Simulation summary

We ran r²SCAN on Ruddlesden-Popper Sr2ZrO4 and found that its high-frequency dielectric constant is 3.88. When KInO2 (space group No. 166) is calculated with r²SCAN, the high-frequency dielectric constant is 3.60, the lowest optical phonon frequency is 116 cm^-1, the highest optical phonon frequency for q → 0 including the nonanalytic term is 523 cm^-1 and the summed width of the hyperbolic frequency windows is 114 cm^-1.